According to GGA-PBE, monoclinic copper gallium sulfide (space group Cm) (-1% biaxial strain in the (101̄0) plane) has a unit cell dimension a of 6.645 angstrom, a cell length b of 3.762 angstrom and a length of lattice vector c of 6.166 angstrom.
According to GGA-PBE, a tin-on-indium substitution (Sn_In) (site 1 of 5) in trigonal In₅AlN₆ (space group P3m1) (1 out of 15) has a unit cell dimension a of 3.504 angstrom, a length of lattice vector c of 17.16 angstrom, a ⟨d⟩ from the doped site to its 4 NNs of 2.105 angstrom and a relative change in volume per atom of 0.289 %.
According to PBE+D3(BJ), rhombohedral lanthanum iodide (space group R3̄) has a unit cell dimension a of 7.849 angstrom, a length of lattice vector c of 20.75 angstrom, a mass per unit volume of 4.676 g/cc, a mean nearest-neighbour distance of 3.159 angstrom and an average distance from La to its 6 nearest neighbors of 3.160 angstrom. In experiments on LaI3 (Cmcm), the density is 5.63 g/cm³.
At the GGA-PBE level, tetragonal Zr₂GeSiO₈ (space group I4̄) shows a unit cell dimension a of 4.845 angstrom, a length of lattice vector c of 10.64 angstrom, a mass per unit volume of 5.465 g/cc, a mean nearest-neighbour distance of 1.807 angstrom and an average distance from Zr to its 8 nearest neighbors of 2.220 angstrom.
At the GGA-PBEsol level, a silver-on-lithium substitution (Ag_Li) (site 1 of 2) in orthorhombic Li₂GaAlO₄ (space group C222₁) (1 out of 8) shows a unit cell dimension a of 7.492 angstrom, a cell length b of 7.445 angstrom, a length of lattice vector c of 6.422 angstrom, a ⟨d⟩ from the doped site to its 4 NNs of 2.288 angstrom and a relative change in volume per atom of 3.423 %.
At the GGA-PBEsol level, tetragonal ordered Ge₀.₂₅Si₀.₇₅ (space group P4̄m2) shows a unit cell dimension a of 3.890 angstrom and a length of lattice vector c of 5.490 angstrom.
According to GGA-PBEsol, a 2D form of TiSSe has a unit cell dimension a of 3.409 angstrom and a distance between the outermost atomic planes of 2.975 angstrom.
According to GGA-PBE, Sb substituting for Se in rock-salt SnSe (space group Fm-3m) (6.25% Sb) (remark: doubtful: the k-mesh, or the interpolation on it, may be too coarse) has a unit cell dimension a of 6.052 angstrom, a ⟨d⟩ from the doped site to its 6 NNs of 3.031 angstrom and a relative change in volume per atom of 0.241 %.
At the LDA level, orthorhombic W₂MoSi₆ (space group C222) shows a unit cell dimension a of 4.561 angstrom, a cell length b of 7.907 angstrom, a length of lattice vector c of 6.568 angstrom, a mass per unit volume of 8.862 g/cc, a mean nearest-neighbour distance of 2.547 angstrom and a shortest interatomic distance of 2.541 angstrom.
According to GGA-PBE, Bi substituting for Ti (site 2 of 2) in HfWTi2O8 (space group Cmm2) (1 in 4) has a unit cell dimension a of 6.807 angstrom, a cell length b of 6.817 angstrom, a length of lattice vector c of 6.293 angstrom, a ⟨d⟩ from the doped site to its 6 NNs of 2.298 angstrom and a relative change in volume per atom of 5.957 %.
At the GGA-PBEsol level, a niobium-on-molybdenum substitution (Nb_Mo) in orthorhombic MoFe₂B₄ (space group Immm) (1 out of 5) shows a unit cell dimension a of 2.965 angstrom, a cell length b of 3.073 angstrom, a length of lattice vector c of 12.50 angstrom, a ⟨d⟩ from the doped site to its 12 NNs of 2.378 angstrom and a relative change in volume per atom of 0.690 %.
According to GGA-PBE, hexagonal KBa₃Ru₂O₉ (space group P6₃/mmc) has a unit cell dimension a of 5.890 angstrom and a length of lattice vector c of 17.00 angstrom.
According to GGA-PBE, a nitrogen-on-carbon substitution (N_C) in trigonal HfNbC₂ (space group P3m1) (1 out of 18) has a unit cell dimension a of 3.197 angstrom, a length of lattice vector c of 5.335 angstrom, a ⟨d⟩ from the doped site to its 8 NNs of 2.375 angstrom and a relative change in volume per atom of -0.279 %.
According to GGA-PBEsol, a carbon-on-nitrogen substitution (C_N) (site 2 of 8) in monoclinic ordered Ge₀.₅Si₂.₅N₄ (space group Pm) (x_C = 6.25%) has a unit cell dimension a of 7.750 angstrom, a cell length b of 2.934 angstrom, a length of lattice vector c of 7.767 angstrom, a ⟨d⟩ from the doped site to its 3 NNs of 1.813 angstrom and a relative change in volume per atom of 1.462 %.
At the GGA-PBE level, cubic Na₅C₃N₆ (space group Im3̄m) shows a unit cell dimension a of 7.264 angstrom.
At the LDA level, rhombohedral CaMg₃O₈ (space group R3̄) shows a unit cell dimension a of 6.914 angstrom and a length of lattice vector c of 8.532 angstrom.
At the GGA-PBEsol level, a nitrogen-on-oxygen substitution (N_O) (site 2 of 6) in orthorhombic Ga₄SnSiO₁₀ (space group Amm2) (x_N = 3.33%) shows a unit cell dimension a of 9.986 angstrom, a cell length b of 3.591 angstrom, a length of lattice vector c of 9.907 angstrom, a ⟨d⟩ from the doped site to its 3 NNs of 1.926 angstrom and a relative change in volume per atom of 1.008 %.
According to r²SCAN, cubic Li₃TlTe₃ (space group Pm3̄m) has a unit cell dimension a of 5.990 angstrom.
According to GGA-PBEsol, a sodium-on-potassium substitution (Na_K) in monoclinic potassium hexachlorostannate (1 out of 8) has a unit cell dimension a of 6.991 angstrom, a cell length b of 7.306 angstrom, a length of lattice vector c of 12.04 angstrom, a ⟨d⟩ from the doped site to its 8 NNs of 3.156 angstrom and a relative change in volume per atom of -0.224 %.
At the GGA-PBEsol level, a zinc-on-aluminum substitution (Zn_Al) (next to 4 As) in tetragonal Al₃As₂Sb (space group I4̄m2) (1 out of 15) shows a unit cell dimension a of 4.104 angstrom, a length of lattice vector c of 17.71 angstrom, a ⟨d⟩ from the doped site to its 4 NNs of 2.465 angstrom and a relative change in volume per atom of -0.338 %.
According to GGA-PBE, an antimony-on-silicon substitution (Sb_Si) in orthorhombic ordered Ge₀.₇₅Si₀.₂₅O₂ (space group Cmmm) (1 out of 4) has a unit cell dimension a of 6.323 angstrom, a cell length b of 6.344 angstrom, a length of lattice vector c of 5.805 angstrom, a ⟨d⟩ from the doped site to its 6 NNs of 2.011 angstrom and a relative change in volume per atom of 4.390 %.
According to GGA-PBE, a sheet of HgTiO2Cl2 has a unit cell dimension a of 3.420 angstrom, a cell length b of 3.753 angstrom, a mean nearest-neighbour distance of 2.191 angstrom, a distance between the outermost atomic planes of 6.147 angstrom and an average distance from Hg to its 6 nearest neighbors of 2.575 angstrom.
According to GGA-PBE, a bismuth-on-silicon substitution (Bi_Si) in rhombohedral MoSiC₂ (space group R3m) (1 out of 7) has a unit cell dimension a of 3.160 angstrom, a length of lattice vector c of 17.00 angstrom, a ⟨d⟩ from the doped site to its 4 NNs of 2.322 angstrom and a relative change in volume per atom of 4.457 %.
At the GGA-PBEsol level, a palladium-on-nickel substitution (Pd_Ni) in orthorhombic FePtNi₂ (space group Cmmm) (x_Pd = 25%) shows a unit cell dimension a of 5.171 angstrom, a cell length b of 7.383 angstrom, a length of lattice vector c of 2.639 angstrom, a ⟨d⟩ from the doped site to its 12 NNs of 2.612 angstrom and a relative change in volume per atom of 4.873 %.
At the PBE+D3(BJ) level, an arsenic-on-selenium substitution (As_Se) (site 1 of 3) in trigonal Hf₂SnSe₆ (space group P3̄m1) (1 out of 24) shows a unit cell dimension a of 3.760 angstrom, a length of lattice vector c of 18.05 angstrom, a ⟨d⟩ from the doped site to its 3 NNs of 2.664 angstrom and a relative change in volume per atom of -1.307 %.
According to GGA-PBE, orthorhombic VPtNi (space group Imm2) has a unit cell dimension a of 2.689 angstrom, a cell length b of 3.657 angstrom and a length of lattice vector c of 8.026 angstrom.
According to GGA-PBEsol, a titanium-on-hafnium substitution (Ti_Hf) (site 2 of 2) in orthorhombic ordered Hf₀.₇₅Zr₀.₂₅O₂ (space group Pmm2) (1 out of 6) has a unit cell dimension a of 3.541 angstrom, a cell length b of 7.109 angstrom, a length of lattice vector c of 5.157 angstrom, a ⟨d⟩ from the doped site to its 4 NNs of 1.882 angstrom and a relative change in volume per atom of -0.441 %.
According to GGA-PBEsol, rhombohedral ordered Mg₀.₅Zn₀.₅Te (space group R3m) has a unit cell dimension a of 4.409 angstrom, a length of lattice vector c of 21.80 angstrom, a mass per unit volume of 4.680 g/cc, a mean nearest-neighbour distance of 2.669 angstrom and an average distance from Te to its 4 nearest neighbors of 2.710 angstrom.
According to GGA-PBE, a bromine-on-selenium substitution (Br_Se) in rhombohedral SnGeSeTe (space group R3m) (x_Br = 25%) has a unit cell dimension a of 4.217 angstrom, a length of lattice vector c of 22.67 angstrom, a ⟨d⟩ from the doped site to its 6 NNs of 3.118 angstrom and a relative change in volume per atom of 2.697 %.
According to r²SCAN, a gallium-on-indium substitution (Ga_In) (7-fold site) in cubic Pt₃In₇ (space group Im3̄m) (x_Ga = 3.57%) has a unit cell dimension a of 9.488 angstrom, a ⟨d⟩ from the doped site to its 7 NNs of 2.841 angstrom and a relative change in volume per atom of -0.879 %.
At the rev-vdW-DF2 level, trigonal Sc₂Ge₂S₅ (space group P3̄m1) shows a unit cell dimension a of 3.762 angstrom, a length of lattice vector c of 15.18 angstrom, a mass per unit volume of 3.530 g/cc, a mean nearest-neighbour distance of 2.598 angstrom and an avg. interlayer spacing of 15.18 angstrom.
At the PBE+D3(BJ) level, a selenium-on-iodine substitution (Se_I) (site 1 of 2) in beta-bismuth monoiodide (1 out of 12) shows a unit cell dimension a of 14.29 angstrom, a cell length b of 4.336 angstrom, a length of lattice vector c of 10.55 angstrom, a ⟨d⟩ from the doped site to its 2 NNs of 2.755 angstrom and a relative change in volume per atom of -2.454 %.